Cl at the Σ19 (116)[1-10] symmetric tilt grain boundary in bcc Mo, A = 0.61 nm² per solute by RPBE (remark: only its sign in r2SCAN was checked against measurements) → Rice-Wang change in the work of separation per solute atom (negative if embrittling) (solute at its most stable site on either fracture surface) -3.42 eV
Si solute at the fcc Cu Σ5 (001) twist grain boundary, A = 0.64 nm² per solute by DFT (r2SCAN) (remark: only its sign was checked against measurements) → Rice-Wang change in the work of separation per solute atom (negative if embrittling) (solute at its most stable site on either fracture surface) -0.17 eV, change in the work of separation per area (solute at its most stable site on either fracture surface) -0.04 J/m²